Calculated properties

* P6_3mc AlN with a substitutional Si_Al concentration of 6.7×10²⁰ cm⁻³ (1.39% of Al sites), neutral dopant superlattice, lattice fixed at the undoped r2SCAN value, C_s site, without SOC: DFT (r2SCAN) (remark: not checked against measurements) calculated energy gap of the pure host crystal 4.882 eV
* clean Mo(110) surface, band of the rock of CH3 bonded to Mo and Si (the 2nd highest in wavenumber of 3 such; 2 modes per cell) at the reacting site after the step SiHMe3 → SiMe3* + H*, in-plane cell area of 1.1 nm²: rev-vdW-DF2 (remark: such values missed their lab check in r2SCAN+rVV10; the product may have lower forms) intensity-weighted harmonic frequency ΣI_iω_i/ΣI_i 735 cm⁻¹
* H interstitial in 1:1:1 (In:Ga:Mg) amorphous In-Ga-Mg oxide, number of atoms: 154, sample index: 6: HSE06 (relaxed in HSE06) + transition-state theory with r2SCAN prefactors (remark: a learned potential made the glass; the activation energy is too high, to judge by measurements on In-Ga-Zn oxides) activation energy E_a for diffusion of the defect with charge +1 between 100 and 400 °C 1.22 eV, log10 D_0 (cm²/s), q = +1, 100–400 °C -1.2
* bare (110) surface of In₀.₅Ga₀.₅As, etch step NF3(g) → F (on 1 In) + NF2 (on 1 As) (NF3 breaking its N-F bond), simulation cell of 1.46 nm²: HSE06-D3(BJ)//r2SCAN+rVV10 (remark: not checked against measurements; the alloy is an ordered stand-in) ΔE_ads prior to reaction (< 0 when bound) -0.15 eV, ΔE (separated reactants → product) -1.66 eV
* gas-phase dissociative electron attachment e⁻ + SeMe(OtBu) → Se(OtBu)⁻ + CH3: PBE0-D3(BJ)//ωB97X-D3(BJ) (remark: not checked against measurements) thermodynamic threshold energy at 0 K 0.77 eV
* monoclinic zirconium oxide (P2₁/c), pair made of interstitial hydrogen and a substitutional magnesium impurity at the zirconium site (Hᵢ–Mg_Zr), charge 0, spin 1/2, about C1 symmetry, nucleus: O with 3 Zr at 2.08 to 2.17 Å and 1 O at 2.35 Å, 2.35 Å from the atom with the most spin: hybrid DFT (HSE06) (remark: this charge is never the stable one) isotropic hyperfine parameter a for ¹⁷O -40.3 MHz, ¹⁷O anisotropic HFCC A_aniso (A∥ = A_iso + 2A_aniso) -36.7 MHz, ¹⁷O quadrupole coupling constant -3.19 MHz, asymmetry parameter η 0.33, atomic spin population (Voronoi partitioning) 0.221 electrons, local s-channel spin population (PAW-sphere projection) 0.006 electrons
* In-Ga-Zn oxide (amorphous, 1:4:1 metal atomic ratio), Ga atom (bonded to 4 O; to 5 O without the defect; 2.95 Å from the defect) at an O vacancy (charge 0; the missing O was bonded to 2 Ga; nearest metals Ga at 1.7 Å, Ga at 1.7 Å, Zn at 2.7 Å, Ga at 2.9 Å and Zn at 3.1 Å): LAK on r2SCAN geometries (remark: such values missed their lab check; a learned potential made the glass) ⁷¹Ga quadrupole coupling constant (C_Q) -29.7 MHz
* In-Zn-O in the amorphous phase (In:Zn at. ratio 1:3), O atom (bonded to 2 In and 2 Zn; 2.80 Å from the defect) at an O vacancy with one H 2.1 Å away (charge -1; as H on metal; the missing O was bonded to 2 In and 2 Zn; the metals nearest to the vacant site are Zn at 1.7 Å, In at 2.0 Å, Zn at 2.3 Å, In at 2.6 Å and Zn at 2.6 Å): HSE06 on r2SCAN geometries (remark: such values missed their lab check; a learned potential made the glass; it may ionize in a larger cell; metals trap two of the electrons, and in HSE06 such forms are almost never as stable as charge +1) oxygen-17 quadrupolar coupling C_Q 4.47 MHz
* hafnon (hafnium orthosilicate), interstitial arsenic (Asᵢ): DD-RSH-CAM (remark: a lower state may be missing; this method missed its lab check) (+1/+3) thermodynamic transition level above the valence band edge 4.84 eV, (+1/+3) thermodynamic transition level below the conduction band edge 4.05 eV, (-1/+1) thermodynamic transition level above the valence band edge 5.25 eV, (-1/+1) thermodynamic transition level below the conduction band edge 3.64 eV, (-3/-1) thermodynamic transition level above the valence band edge 6.25 eV, (-3/-1) thermodynamic transition level below the conduction band edge 2.64 eV
* gaseous Cu(nacnac)(N2), name: (N,N'-dimethyl-2,4-pentanediiminato)(dinitrogen)copper: binary-encounter-Bethe (BEB) theory on Hartree-Fock orbitals with an ωB97M-V threshold (remark: not checked against measurements) total electron-impact ionization cross section Q_ion(8 eV) 0.442 Å², total electron-impact ionization cross section Q_ion(10 eV) 1.11 Å², total electron-impact ionization cross section Q_ion(12 eV) 1.94 Å², total electron-impact ionization cross section Q_ion(15 eV) 3.66 Å², total electron-impact ionization cross section Q_ion(20 eV) 8.32 Å², total electron-impact ionization cross section Q_ion(30 eV) 16.2 Å²
* reaction Ni(cyclo[C(CHCH3)CHCHCHCH])* → Ni* + cyclo[C(CHCH3)CHCHCHCH]* on Ni-terminated δ-Ni2Si(100) (axes b < a < c) precovered with 15.3 Si per nm², in-plane cell area 1.05 nm²: optB88-vdW//rev-vdW-DF2 (remark: this method puts whole depositions too far uphill) energy change of the surface reaction, each species adsorbed on its own 0.23 eV
* Y/Nb co-doped orthorhombic Pbcn HfO₂ with 6.25% Y and 6.25% Nb on the cation sites, Hf₂₈Y₂Nb₂O₆₄ SQS supercell, one configuration, matched to the polar phase's (001) plane at 0% biaxial strain, own lowest-energy orientation: DFT (PBEsol) (remark: not checked against measurements) shortest edge length of the pseudo-cubic unit cell 5.029 Å, intermediate pseudocubic lattice constant 5.236 Å, longest pseudocubic axis 5.626 Å
* zirconium mononitride (Fm3̄m), free-standing [110] nanowire (d = 1.07 nm), Zr₁₂N₁₂ per period, 24 atoms in total: PBEsol on rescaled r2SCAN geometries (remark: another spin state competes) largest atomic moment, m_max 0.30 μ_B, minimum atomic magnetic moment m_min (negative when opposite to the largest moment) -0.29 μ_B, summed site magnetic moments Σm_i per 24-atom cell 0.02 μ_B
* gaseous Fe(CO)2, name: dicarbonyliron: binary-encounter-Bethe (BEB) theory on Hartree-Fock orbitals with an ωB97M-V threshold (remark: not checked against measurements) total electron-impact ionization cross section Q_ion(8 eV) 0.272 Å², total electron-impact ionization cross section Q_ion(10 eV) 0.741 Å², total electron-impact ionization cross section Q_ion(12 eV) 1.18 Å², total electron-impact ionization cross section Q_ion(15 eV) 1.73 Å²
* Mg at the coincidence interface of Ru(0001) with Si-terminated 3C-SiC(111), one solute atom per 0.76 nm², matched at 4:3 surface cells, rotated by 30°, SiC strained by 1.4% and 1.4%: RPBE (remark: not checked against measurements; an idealized interface, with no sites tried inside the SiC) lowest segregation energy, referenced to a substitutional site in bulk Ru (negative values favour segregation) -1.11 eV
* bare CoSi2(111), ending in a Si-Co-Si trilayer, surface Si atom (bonded to 3 Co and Si, and to Cl and Mo of the adsorbate; 0.1 Å above the adsorbate-free surface's top heavy atom) beside reacted MoOCl4 (split into Cl2MoO (on Co and Si), Cl (on Si) and Cl (on Co and Si)), coverage 0.91 per nm²: PBEsol ΔSCF on r2SCAN+rVV10 geometries (remark: its lab check passed, but had no case like this; other products may be lower) BE(Si 2p3/2) relative to the Fermi edge with single-line experimental calibration 99.89 eV, Si 2p3/2 binding energy shift relative to the substrate peak 0.31 eV